compound	system	theory	remark	result
amorphous In-Ga-Zn oxide (In:Ga:Zn = 1:3:6)	Zn atom (neighbours O at 1.88, 1.90, 1.96 and 2.11 Å; nearest metal Zn at 2.89 Å; 4.42 Å from the defect) at interstitial H (charge 0; as H on metal; nearest metals Zn at 1.7 Å, Zn at 1.7 Å, Zn at 2.8 Å, Zn at 3.0 Å and Zn at 3.1 Å)	DFT (r2SCAN)	a learned potential made the glass; the structure isn't a minimum in HSE06; this form is never the stable one in HSE06	site-projected s spin magnetisation (PAW sphere) -0.006 electrons; p-projected spin density integrated over the atomic PAW sphere 0.006 electrons; net spin of d character in the atom's projector augmented-wave sphere 0.044 electrons
amorphous In-Ga-Zn oxide (In:Ga:Zn = 4:1:1)	O atom (neighbours In at 2.06 Å (which has 4 O), Ga at 2.14 Å (5 O), In at 2.19 Å (5 O), Zn at 2.28 Å (5 O); 2.59 Å from the defect) at an O vacancy (charge +2; the missing O was bonded to 3 In and 1 Ga; nearest metals In at 2.2 Å, In at 2.4 Å, Ga at 2.6 Å, In at 2.8 Å and In at 3.8 Å), 1 eV broadening, energy scale calibrated to ZnO's measured peak	LAK with a full core hole on r2SCAN geometries	not checked against measurements; a learned potential made the glass	O K-edge XAS peak cross-section (1st of 5 peaks) 0.44 Mb; O K-edge XAS peak cross-section (peak 2 of 5) 0.69 Mb; peak absorption cross section σ_peak at the oxygen K edge (3rd peak out of 5) 0.74 Mb; absolute height of the 4th of 5 oxygen K-edge XAS peaks 0.64 Mb; absolute height of the 5th of 5 oxygen K-edge XAS peaks 0.43 Mb